Computed values

TlTi6Sb (Amm2), no spin; r²SCAN; ρ_calc 7.11 g/cm3; crystal binding energy relative to isolated atoms 4.33 eV/atom; Fermi-level density of states 0.713 per eV per atom
Cu3Ag3P2S8 (P1); r²SCAN; ρ_calc 4.50 g/cm3; signed distance to the hull of all other phases (positive above) 6 meV atom⁻¹; crystal binding energy relative to isolated atoms 3.48 eV/atom
PdSrSb (Pnma); r²SCAN; ρ_calc 6.99 g/cm3; signed distance to the hull of all other phases (positive above) 28 meV atom⁻¹; Fermi-level density of states 0.54 per eV per atom
Pd5TmAs (P4/mmm); r²SCAN; ρ_calc 11.11 g/cm3; signed distance to the hull of all other phases (positive above) -56 meV atom⁻¹; Fermi-level density of states 0.25 per eV per atom
Cu12Ni5Sr2 (R-3m); r²SCAN; ρ_calc 7.90 g/cm3; signed distance to the hull of all other phases (positive above) 28 meV atom⁻¹; crystal binding energy relative to isolated atoms 3.89 eV/atom; Fermi-level density of states 0.44 per eV per atom
Na2Ni3O5 (P-1); r2SCAN+U; ρ_calc 5.20 g/cm3; signed distance to the hull of all other phases (positive above) 109 meV atom⁻¹
HfNi2Si (P63/mmc); r²SCAN; ρ_calc 10.00 g/cm3; signed distance to the hull of all other phases (positive above) 40 meV atom⁻¹; crystal binding energy relative to isolated atoms 5.86 eV/atom; Fermi-level density of states 0.65 per eV per atom
AlLiSe2 (Pna21); r2SCAN+rVV10; ρ_calc 3.47 g/cm3; signed distance to the hull of all other phases (positive above) -91 meV atom⁻¹; crystal binding energy relative to isolated atoms 3.94 eV/atom
Pd5Se4 (P21/c); r²SCAN; ρ_calc 8.32 g/cm3; signed distance to the hull of all other phases (positive above) 31 meV atom⁻¹; crystal binding energy relative to isolated atoms 3.73 eV/atom; Fermi-level density of states 0.39 per eV per atom
double perovskite IrNiLa2O6; r2SCAN+U; ρ_calc 8.34 g/cm3; signed distance to the hull of all other phases (positive above) -4 meV atom⁻¹
Pt3Fe (P-6m2); r²SCAN; ρ_calc 18.10 g/cm3; signed distance to the hull of all other phases (positive above) 131 meV atom⁻¹; crystal binding energy relative to isolated atoms 5.59 eV/atom; Fermi-level density of states 0.73 per eV per atom; vs experiment: Pt3Fe (isoferroplatinum, Pm-3m): density = 18.41 g/cm³ (calculated from X-ray cell)
AlSiCN (Pmc21); r²SCAN; ρ_calc 3.24 g/cm3; signed distance to the hull of all other phases (positive above) 122 meV atom⁻¹; crystal binding energy relative to isolated atoms 6.01 eV/atom
ZnTcHf2 (Fm-3m); r²SCAN; ρ_calc 12.32 g/cm3; signed distance to the hull of all other phases (positive above) 78 meV atom⁻¹; crystal binding energy relative to isolated atoms 5.53 eV/atom; Fermi-level density of states 0.46 per eV per atom
AlZnSbTe (R3m); r²SCAN; ρ_calc 4.88 g/cm3; signed distance to the hull of all other phases (positive above) 9 meV atom⁻¹; crystal binding energy relative to isolated atoms 2.88 eV/atom
InGeSe (R-3m); r²SCAN; ρ_calc 5.23 g/cm3; signed distance to the hull of all other phases (positive above) 4 meV atom⁻¹; crystal binding energy relative to isolated atoms 3.38 eV/atom
LaNiAl6 (P4/mmm); r²SCAN; ρ_calc 4.02 g/cm3; signed distance to the hull of all other phases (positive above) -12 meV atom⁻¹; crystal binding energy relative to isolated atoms 4.23 eV/atom; Fermi-level density of states 0.22 per eV per atom
CoCs3I5 (Pnma); r2SCAN+U+rVV10; ρ_calc 4.37 g/cm3; signed distance to the hull of all other phases (positive above) -3 meV atom⁻¹
Zn2La4O (Pbam); r²SCAN; ρ_calc 6.05 g/cm3; signed distance to the hull of all other phases (positive above) 197 meV atom⁻¹; crystal binding energy relative to isolated atoms 3.95 eV/atom; Fermi-level density of states 0.76 per eV per atom
SnCuTi (P63mc); r²SCAN; ρ_calc 7.59 g/cm3; signed distance to the hull of all other phases (positive above) 8 meV atom⁻¹; crystal binding energy relative to isolated atoms 4.18 eV/atom; Fermi-level density of states 0.39 per eV per atom
GaOF (Pnma); r²SCAN; ρ_calc 5.11 g/cm3; signed distance to the hull of all other phases (positive above) 22 meV atom⁻¹; crystal binding energy relative to isolated atoms 4.61 eV/atom
ThLaSi3 (Cmcm); r²SCAN; ρ_calc 6.68 g/cm3; signed distance to the hull of all other phases (positive above) 18 meV atom⁻¹; crystal binding energy relative to isolated atoms 5.48 eV/atom; Fermi-level density of states 0.54 per eV per atom
Al10Mn3 (P63/mmc), no spin; r²SCAN; ρ_calc 3.90 g/cm3; crystal binding energy relative to isolated atoms 3.65 eV/atom; Fermi-level density of states 0.652 per eV per atom; vs experiment: Al10Mn3 (P63/mmc): density = 3.708 g/cm³ (X-ray)
BiPdSc (P63/mmc); r²SCAN; ρ_calc 9.56 g/cm3; crystal binding energy relative to isolated atoms 4.11 eV/atom; Fermi-level density of states 0.465 per eV per atom
TlSe-type In0.5Ga0.5Se (I4/mcm); r2SCAN+rVV10; ρ_calc 5.61 g/cm3; signed distance to the hull of all other phases (positive above) 86 meV atom⁻¹; crystal binding energy relative to isolated atoms 3.34 eV/atom
In5NiCa (P4/mmm); r²SCAN; ρ_calc 7.04 g/cm3; signed distance to the hull of all other phases (positive above) 17 meV atom⁻¹; crystal binding energy relative to isolated atoms 3.00 eV/atom; Fermi-level density of states 0.36 per eV per atom
Sc3P2 (Pnma); PBEsol; ρ_calc 3.56 g/cm3; signed distance to the hull of all other phases (positive above) 24 meV atom⁻¹; Fermi-level density of states 1.12 per eV per atom
Al2Mg2Se3S2 (P-3m1); r²SCAN; ρ_calc 3.31 g/cm3; signed distance to the hull of all other phases (positive above) 2 meV atom⁻¹; crystal binding energy relative to isolated atoms 4.00 eV/atom
SiBr2Cl2 (C2/c); rev-vdW-DF2; ρ_calc 2.78 g/cm3; signed distance to the hull of all other phases (positive above) 9 meV atom⁻¹
U2V2O11 (P21/c); r²SCAN; ρ_calc 5.18 g/cm3; signed distance to the hull of all other phases (positive above) 12 meV atom⁻¹; crystal binding energy relative to isolated atoms 6.33 eV/atom; vs experiment: U2V2O11 (monoclinic): density = 5.6 g/cm³ (experimental density)
Na2LiAlH6 (Fm-3m); r²SCAN; ρ_calc 1.47 g/cm3; signed distance to the hull of all other phases (positive above) -10 meV atom⁻¹; crystal binding energy relative to isolated atoms 2.44 eV/atom; vs experiment: density = 1.405 g/cm³
Ce3As2N2 (R-3m); r²SCAN; ρ_calc 6.78 g/cm3; signed distance to the hull of all other phases (positive above) 27 meV atom⁻¹; crystal binding energy relative to isolated atoms 5.46 eV/atom
Zr2S (Pnnm); r²SCAN; ρ_calc 6.36 g/cm3; signed distance to the hull of all other phases (positive above) -4 meV atom⁻¹; crystal binding energy relative to isolated atoms 6.03 eV/atom; Fermi-level density of states 0.55 per eV per atom